DFT-r2SCAN gives cleavage fracture along a (101̄0) sheet of He_i defects in AlN (P6₃mc, hexagonal) (wurtzite structure, 1.62 He per nm² or 1 per 4 primitive cells of the plane, neutral cell, cut between atomic planes 1.79 Å apart, with Al and N outermost on both sides) (remark: not checked against measurements; may depend on the slab's thickness) a change in the relaxed work of separation per He atom (its segregation energy from the crystal to the new surface, negative if it embrittles) of -2.15 eV, a relative change in the relaxed work of separation (from the pure crystal's) of -11.5 % and a relaxed work of separation (both faces together) of 4.29 J/m².